Computed values

We ran optB88-vdW//r²SCAN+rVV10 on the reaction WOCl4 → WOCl3* + Cl* at a full inhibitor layer of aniline (bound by aniline → C6H6N* + ½ H2; 2.7 per nm²) on clean W(110) (in-plane cell area 1.48 nm²) (remark: not checked against measurements; from a constrained structure, not a true saddle; the adsorbed precursor is ionized, so this holds only at about one per cell) and found that its E_a from the adsorbed state is 0.50 eV.

We ran r²SCAN+rVV10 on the reaction Ru(EtCp)* + H2 → RuH(EtCp)* + H* (with that H on an atom that held the fragment) on methylated amorphous SiO2 (a model of SiOCH), with 2.8 Si-CH3 and 1.4 OH per nm², carrying the product of O-H* + Ru(EtCp)(NC4H4) → O-Ru(EtCp)* + pyrrole (in-plane cell area 1.45 nm²) (remark: one patch of a glass that a learned potential made; the reference surface relaxed to a lower form; the slab may have a lower form) and found that its net Bader charge of the reacting O atom at the TS is -1.46 e and its net Bader charge of the reacting Ru atom at the TS is 0.69 e.

When the reaction Ru(tmm)(CO)3 → Ru(tmm)(CO)2* + CO* (Ru(tmm)(CO)3 = tricarbonyl(trimethylenemethane)ruthenium) at a full inhibitor layer of diethyl disulfide (bound by Et2S2 → 2 C2H5S*; 2.8 per nm²) on clean TiN(100) (supercell area 1.78 nm², p_gas = 10 Pa) is calculated with transition-state theory on r²SCAN+rVV10 (remark: not checked against measurements; with estimated vibrations), the log k_b (base 10, backward reaction, s⁻¹) at 250 °C is -0.7.

When H2O adsorbed on a full inhibitor layer of butylphosphonic acid (bound by BuPO3H2 → PC4H10O3* + ½ H2; 5.2 per nm²) on bare cubic TaN(100), distorted (1.54 nm² cell, gas at 10 Pa) is calculated with transition-state theory on optB88-vdW//r²SCAN+rVV10 (remark: r2SCAN+rVV10 missed its lab check on layers' densities and losses; the ideal slab's distortion is peculiar to this cell; the reference surface relaxed to a lower form), the log10 of the equilibrium site occupancy (fraction of sites) by the intact molecule at 250 °C, neglecting reactions is -7.9.

When the reaction [C3H3N2]* + Ru(tmm)(CO)3 → [C3H3N2]Ru(tmm)(CO)2* + CO (Ru(tmm)(CO)3 = tricarbonyl(trimethylenemethane)ruthenium) at a full inhibitor layer of imidazole (bound by imidazole → C3H3N2* + ½ H2; 4.4 per nm²), less one molecule per cell, on clean Ru(0001) (supercell area 1.57 nm², p_gas = 10 Pa) is calculated with transition-state theory on r²SCAN+rVV10 (remark: not checked against measurements; from a constrained structure, not a true saddle; other bonds change too; the top may be a constrained point on the way into the layer; with estimated vibrations), the log10 of the first-order pre-exponential factor for reaction of the adsorbed species in s⁻¹ at 250 °C is 12.5 and the log10 of the forward rate constant from the adsorbed state (s⁻¹) at 250 °C is -5.1.

When the reaction O-H* + Hf(NO3)4 → O-Hf(NO3)3* + HNO3 at a full inhibitor layer of aniline (bound by aniline + OH* → C6H6N* + H2O; 4.2 per nm²) on amorphous HfO2 surface with an OH density of 6.7 nm⁻² (supercell area 1.19 nm², p_gas = 10 Pa) is calculated with transition-state theory on optB88-vdW//r²SCAN+rVV10 (remark: not checked against measurements; a surface atom is drawn up, over an unknown barrier; from a constrained structure, not a true saddle; one patch of a glass that a learned potential made; the top may be a constrained point on the way into the layer; with estimated vibrations), the log10(net TOF / s⁻¹) at 150 °C, without competing reactions is -20.6, the log10(net TOF / s⁻¹) at 250 °C, without competing reactions is -17.0 and the log10(net TOF / s⁻¹) at 350 °C, without competing reactions is -14.8.

When the initial uptake of tricarbonyl(trimethylenemethane)ruthenium with no inhibitor on bare Ru(0001) versus hydroxylated rutile SnO2(110), with 4.7 terminal OH and 4.7 bridging OH per nm² (precursor at 10 Pa) is calculated with transition-state theory on r²SCAN+rVV10 (no better than guessing on published processes) (remark: this method missed its lab check on sticking probabilities; first steps on ideal surfaces, not a film's selectivity; the limits are for a further step that takes 1 s or no time; this approach missed its lab check on selectivity; uptake on Ru(0001) may be too high), the minimum log10 ratio of the uptake rate on Ru(0001) to that on SnO2 at 150 °C is 12.6, the minimum log10 ratio of the uptake rate on Ru(0001) to that on SnO2 at 250 °C is 11.1, the minimum log10 ratio of the uptake rate on Ru(0001) to that on SnO2 at 350 °C is 10.1, the upper end of the range of log10(rate on Ru(0001) / rate on SnO2) for uptake at 150 °C is 15.1, the upper end of the range of log10(rate on Ru(0001) / rate on SnO2) for uptake at 250 °C is 15.1 and the upper end of the range of log10(rate on Ru(0001) / rate on SnO2) for uptake at 350 °C is 13.3.

We ran transition-state theory on rev-vdW-DF2//r²SCAN+rVV10 on the reaction [C4H9S]* + SiH2(NEt2)2 → NEt2* + [C4H9S]SiH2(NEt2) (SiH2(NEt2)2 = bis(diethylamino)silane) at a full inhibitor layer of butanethiol (bound by BuSH → C4H9S* + ½ H2; 6.1 per nm²), less one molecule per cell, on bare Cu(111) (1.48 nm² cell, gas at 10 Pa) (remark: not checked against measurements; from a constrained structure, not a true saddle; with estimated vibrations) and found that its log10 of the forward rate constant from the adsorbed state (s⁻¹) at 250 °C is -25.3.